Computed values

## tetragonal Zn₂InAl₂(100) (space group I4/mmm), 9.9 Å thick
DFT-PBEsol results
work function: 4.44 eV

## MnP4 (space group Cc), Ru substituting for Mn (site 2 of 2), 1 in 8
DFT-PBEsol results
computed energy separation between the highest filled and lowest empty states: 0.173 eV

## orthorhombic AuIn₃SnSb (space group Pmm2), gallium substitutional on tin, 1-in-4 replacement
DFT-r2SCAN results
substitutional energy: -0.19 eV

## tetragonal RuFe₂Al₃(110) (space group P4/mmm), 6.2 Å thick
DFT-HSE06 results
remark: doubtful: it includes the strain energy of another functional's geometry
surface energy: 1.64 J/m^2